DFT results

1. coincidence interface of B20 CoSi(001) with Ru(0001), 5:15 interface supercell, azimuthal rotation 11.6°, misfit strain of 2.5% and -1.4% taken up by Ru: r²SCAN (remark: an idealized interface; the interface was relaxed in a higher electronic state) r_min(Co–Ru) across the interface 2.32 Å, r_min(Si–Ru) across the interface 2.28 Å